Computed values

PtAl (P213), freestanding 3.1 nm thick membrane with (110) surface orientation, made, atomic layers: 54, termination: Al on Al/Pt (both surfaces), as-cut outer layer spacing: 0.65 Å, temperature: 300 K, current direction: [001] | RPBE on rescaled r2SCAN geometries (remark: not checked against measurements) | Sharvin conductance per unit width: 10.1 G₀/nm | ballistic conductance per unit cross-sectional area: 0.250 ×10¹⁵ S/m² | ballistic conductance per area normalized to the bulk value: 1.08 | fraction of bulk conductivity at the same constant scattering time: 0.826
Al3Ir (P63/mmc), freestanding 3.1 nm thick membrane with (0001) surface orientation, made, atomic layers: 24, termination: Al on Al/Ir (both surfaces), as-cut outer layer spacing: 1.32 Å, temperature: 300 K, current direction: [1-100] | DFT (r2SCAN) (remark: not checked against measurements; magnetic here, unlike the bulk, perhaps spuriously) | Sharvin conductance per unit width: 11.2 G₀/nm | ballistic conductance per unit cross-sectional area: 0.281 ×10¹⁵ S/m² | ballistic conductance per area normalized to the bulk value: 1.20 | fraction of bulk conductivity at the same constant scattering time: 1.33 | relative contribution of the majority spin channel to the total ballistic conductance: 59 %
diplatinum silicide (Pt2Si) (I4/mmm), freestanding 0.2 nm thick membrane with (112) surface orientation, made, 1-atomic-layer slab, [11-1] transport direction, 300 K | DFT (r2SCAN) (remark: not checked against measurements) | ballistic-limit G/W (chemical potential shift Δμ = -0.2 eV): 2.38 G₀/nm | ballistic-limit G/W (chemical potential shift Δμ = -0.1 eV): 2.52 G₀/nm | ballistic-limit G/W (chemical potential shift Δμ = +0.1 eV): 2.86 G₀/nm | ballistic-limit G/W (chemical potential shift Δμ = +0.2 eV): 3.09 G₀/nm
NiSi (Pnma), free-standing 1.28 nm thick (100) film, 20 atomic layers, both faces Si-terminated and cut 0.87 Å above the next Ni layer, with 5.4 Cl atoms/nm² adsorbed in an ordered layer on the top face, 300 K, current along [001] | DFT (r2SCAN) (remark: not checked against measurements) | Sharvin conductance per unit width: 4.35 G₀/nm | ballistic conductance per unit cross-sectional area: 0.264 ×10¹⁵ S/m² | ballistic conductance per area normalized to the bulk value: 0.525 | fraction of bulk conductivity at the same constant scattering time: 0.272 | ballistic conductance relative to the clean film along the same crystal direction: 0.690
iridium (Ir) (Fm-3m), freestanding 3.11 nm thick membrane with (111) surface orientation, made, 14-atomic-layer slab, ordered N adsorption on the top side at a coverage of 7.8 × 10¹⁴ atoms/cm², conduction along [10-1] at 300 K | PBEsol + non-self-consistent spin-orbit coupling on rescaled r2SCAN geometries (remark: not checked against measurements) | ballistic-limit G/W (chemical potential shift Δμ = -0.2 eV): 53.8 G₀/nm | ballistic-limit G/W (chemical potential shift Δμ = -0.1 eV): 54.4 G₀/nm | ballistic-limit G/W (chemical potential shift Δμ = +0.1 eV): 53.2 G₀/nm | ballistic-limit G/W (chemical potential shift Δμ = +0.2 eV): 52.3 G₀/nm
OsAl (Pm-3m), freestanding 4.03 nm thick membrane with (110) surface orientation, made, 19-layer slab at 300 K, current in the [1-10] direction | RPBE on rescaled r2SCAN geometries (remark: not checked against measurements) | ballistic-limit G/W (chemical potential shift Δμ = -0.2 eV): 51.1 G₀/nm | ballistic-limit G/W (chemical potential shift Δμ = -0.1 eV): 48.8 G₀/nm | ballistic-limit G/W (chemical potential shift Δμ = +0.1 eV): 45.8 G₀/nm | ballistic-limit G/W (chemical potential shift Δμ = +0.2 eV): 43.5 G₀/nm
Al3Hf (I4/mmm), freestanding 0.45 nm thick membrane with (101) surface orientation, made, Al3Ti-type (D022), 5 atomic planes, Al termination on both sides, truncated 0.90 Å above the next Al layer, 300 K, transport direction [010] | DFT (r2SCAN) (remark: not checked against measurements) | ballistic-limit G/W (chemical potential shift Δμ = -0.2 eV): 2.81 G₀/nm | ballistic-limit G/W (chemical potential shift Δμ = -0.1 eV): 3.37 G₀/nm | ballistic-limit G/W (chemical potential shift Δμ = +0.1 eV): 5.31 G₀/nm | ballistic-limit G/W (chemical potential shift Δμ = +0.2 eV): 5.25 G₀/nm
rhodium monosilicide (RhSi) (Pnma), freestanding 1.28 nm thick membrane with (001) surface orientation, made, slab of 16 atomic planes cleaved to leave Si 0.93 Å above the underlying Rh plane on each face, conduction along [100] at 300 K | RPBE on rescaled r2SCAN geometries (remark: not checked against measurements) | ballistic-limit G/W (chemical potential shift Δμ = -0.2 eV): 2.87 G₀/nm | ballistic-limit G/W (chemical potential shift Δμ = -0.1 eV): 2.79 G₀/nm | ballistic-limit G/W (chemical potential shift Δμ = +0.1 eV): 3.60 G₀/nm | ballistic-limit G/W (chemical potential shift Δμ = +0.2 eV): 3.91 G₀/nm